With PBE, we obtain for rhombohedral ordered MgS0.8Se0.2 (R3m, #160) a volume of 23.8 Å³ per atom.